Li3Si (P63/mmc) by GGA-PBE => density ρ 1.22 g/cm^3, ΔE vs. competing phases 114 meV per atom, cohesive energy 2.49 eV atom⁻¹, DOS at EF 0.51 per eV per atom
tetragonal barium gold oxide (BaAu2O4) (I41/a) by r²SCAN => density ρ 9.19 g/cm^3, ΔE vs. competing phases -230 meV per atom, cohesive energy 4.11 eV atom⁻¹
monoclinic As2Te9Cl4 (C2) by r2SCAN+D4 => density ρ 4.60 g/cm^3, ΔE vs. competing phases 42 meV per atom
orthorhombic tantalum cobalt silicide (TaCoSi) (Pnma) by r²SCAN => density ρ 11.38 g/cm^3, ΔE vs. competing phases -121 meV per atom, cohesive energy 6.46 eV atom⁻¹, DOS at EF 0.22 per eV per atom
orthorhombic intermetallic Ta4Cu5Al3 (Amm2) by GGA-PBE => density ρ 10.77 g/cm^3, ΔE vs. competing phases 18 meV per atom, cohesive energy 5.23 eV atom⁻¹, DOS at EF 1.01 per eV per atom
monoclinic lithium magnesium manganese telluride (LiMg2Mn2Te5) (C2) by r²SCAN => density ρ 4.16 g/cm^3, cohesive energy 3.05 eV atom⁻¹, DOS at EF 0.36 per eV per atom
tetragonal lithium vanadium sulfide (Li3VS4) (I-42m) by r²SCAN => density ρ 2.02 g/cm^3, ΔE vs. competing phases 64 meV per atom, cohesive energy 3.85 eV atom⁻¹
orthorhombic sodium thallium chloride (Na5Tl2Cl7) (Cmmm) by r2SCAN+rVV10 => density ρ 3.75 g/cm^3, cohesive energy 3.24 eV atom⁻¹
Y2MnS4 (Cmc21) by r2SCAN+rVV10 => density ρ 4.02 g/cm^3, ΔE vs. competing phases 25 meV per atom, cohesive energy 5.52 eV atom⁻¹; vs experiment: density = 3.94 g/cm³ (MnY2S4 type)
tetragonal zirconium ruthenium silicide (Zr6RuSi2) (I4/m) by r²SCAN => density ρ 6.62 g/cm^3, ΔE vs. competing phases 77 meV per atom, cohesive energy 6.16 eV atom⁻¹, DOS at EF 0.78 per eV per atom
rhombohedral lithium iron sulfide (LiFeS2) (R3m) by r²SCAN => density ρ 2.66 g/cm^3, cohesive energy 3.86 eV atom⁻¹
orthorhombic cesium manganese fluoride (CsMn2F6) (Pnma) by r2SCAN+U => density ρ 4.10 g/cm^3, ΔE vs. competing phases -4 meV per atom
tetragonal intermetallic Zr2Pt2Pb (P42/mnm), spin polarization neglected by r²SCAN => density ρ 13.04 g/cm^3, cohesive energy 6.06 eV atom⁻¹, DOS at EF 0.482 per eV per atom
hexagonal intermetallic CaPt (P63/mmc) by r²SCAN => density ρ 7.99 g/cm^3, cohesive energy 4.53 eV atom⁻¹, DOS at EF 0.037 per eV per atom
tetragonal potassium nickel iron oxide (K2NiFeO4) (I-4) by r2SCAN+rVV10 => density ρ 3.58 g/cm^3, ΔE vs. competing phases 37 meV per atom, cohesive energy 4.45 eV atom⁻¹
tetragonal intermetallic YMg2Rh3 (P4/mmm) by r²SCAN => density ρ 7.49 g/cm^3, cohesive energy 4.58 eV atom⁻¹, DOS at EF 0.41 per eV per atom
monoclinic lithium nickel hydride (Li2Ni5H7) (C2/m) by r²SCAN => density ρ 5.89 g/cm^3, cohesive energy 3.21 eV atom⁻¹, DOS at EF 0.25 per eV per atom
monoclinic Y(SeH)Se (P21/m) by r²SCAN => density ρ 4.70 g/cm^3, ΔE vs. competing phases 28 meV per atom, cohesive energy 4.23 eV atom⁻¹
hexagonal yttrium gold silicide (YAuSi) (P63/mmc) by r²SCAN => density ρ 8.40 g/cm^3, cohesive energy 4.99 eV atom⁻¹, DOS at EF 0.44 per eV per atom
orthorhombic magnesium aluminum chromium oxide (MgAlCrO4) (Imma) by r2SCAN+U => density ρ 4.08 g/cm^3, ΔE vs. competing phases 31 meV per atom
orthorhombic potassium silver sulfide (KAgS) (Pnma) by GGA-PBE => density ρ 2.99 g/cm^3, ΔE vs. competing phases -75 meV per atom, cohesive energy 2.88 eV atom⁻¹
orthorhombic ruthenium vanadium oxide (RuVO5) (Cmc21) by r2SCAN+U => density ρ 3.68 g/cm^3
tetragonal potassium aluminum hydride (KAlH4) (I41/amd) by r²SCAN => density ρ 1.14 g/cm^3, ΔE vs. competing phases 25 meV per atom, cohesive energy 2.55 eV atom⁻¹; vs experiment: KAlH4 (Pnma): density = 1.24 g/cm³
rhombohedral magnesium cobalt iron oxide (MgCoFe4O8) (R3m) by r2SCAN+U => density ρ 4.85 g/cm^3, ΔE vs. competing phases 11 meV per atom
tetragonal copper cadmium oxide (CuCdO2) (I4/mcm) by r²SCAN => density ρ 7.29 g/cm^3, cohesive energy 3.59 eV atom⁻¹
rhombohedral Sb2Te3 (R-3m) by r2SCAN+rVV10 => density ρ 6.33 g/cm^3, ΔE vs. competing phases -36 meV per atom, cohesive energy 2.75 eV atom⁻¹; vs experiment: density = 6.44 g/cm³ (298 K), cohesive energy = 2.53 eV per atom (heats of formation)
NaMgBO3 (C2/m) by r²SCAN => density ρ 2.97 g/cm^3, cohesive energy 5.54 eV atom⁻¹
BaCoO2 (I-42d) by r²SCAN => density ρ 6.20 g/cm^3, ΔE vs. competing phases 92 meV per atom, cohesive energy 5.04 eV atom⁻¹
trigonal cadmium hafnium nitride (CdHfN2) (P3m1) by r2SCAN+rVV10 => density ρ 9.79 g/cm^3, cohesive energy 5.43 eV atom⁻¹
tetragonal intermetallic Zr4NiZn (I422) by r²SCAN => density ρ 7.08 g/cm^3, ΔE vs. competing phases 41 meV per atom, cohesive energy 5.03 eV atom⁻¹, DOS at EF 1.14 per eV per atom
Sb4Se3SI4 (Pm) by optB86b-vdW => density ρ 5.60 g/cm^3, ΔE vs. competing phases 1 meV per atom
hexagonal sodium beryllium antimonide (NaBeSb) (P63/mmc) by GGA-PBE => density ρ 3.63 g/cm^3, ΔE vs. competing phases 43 meV per atom, cohesive energy 2.68 eV atom⁻¹; vs experiment: density = 3.71 g/cm³ (Ni2In type, directly measured density)